Calculated properties

## α-Al$_{2}$O$_{3}$, Hf on the Al site paired with Ge on the Al site, most stable configuration of each charge state
DFT-HSE06 results
remark: the supercell may bias an open shell's anisotropy; a charge isn't stable at this strain; not checked against measurements
(0/-1) charge transition level above the VBM at -2% biaxial strain in the (001) plane: 7.218 eV

## HfSiO4 (space group I41/amd), La on Hf's site next to Si on Hf's site, in its lowest form at each charge
DFT-HSE06 results
remark: the supercell may bias an open shell's anisotropy; it may have changed its form; not checked against measurements
(-1/-2) charge transition level above the VBM at -2% biaxial strain in the (001) plane: 6.052 eV